r²SCAN+rVV10 run on amorphous hydrogenated silicon carbonitride (a-SiCN:H) containing 39 at.% hydrogen (Si36N22C28H54 model), reaction Si-C + NH3 → Si-NH2 + H-C of one molecule with one Si-C bond, single site chosen for a low-energy transition state: bond length 1.96 Å, Si under attack with 1 N and 3 C neighbors, departing C with 1 H and 3 Si neighbors and angles to the bond of 102°, 111° and 121° (remark: this method missed its lab check on reaction energies; the glass is a bond-switching model) finished: free energy of reaction (each gas at 1 bar, 25 °C) = -0.32 eV, free energy of reaction (each gas at 1 bar, 400 °C) = 0.27 eV, free energy of reaction (each gas at 1 bar, 900 °C) = 1.00 eV
r²SCAN+rVV10 run on Si27C18O45H54 model of organosilicate glass (SiCOH) with a methyl-to-silicon ratio of 2:3, reaction Si-O + H2S → Si-SH + H-O of one molecule with one Si-O bond, for one 1.63 Å Si–O bond selected for low transition-state energy, attacked Si coordinated by 3 O and 1 C, leaving O by 2 Si, Si–O–Si angle 140° (remark: this method missed its lab check on reaction energies; the glass is a bond-switching model) finished: free energy of reaction (each gas at 1 bar, 25 °C) = 0.73 eV, free energy of reaction (each gas at 1 bar, 400 °C) = 1.31 eV, free energy of reaction (each gas at 1 bar, 900 °C) = 2.02 eV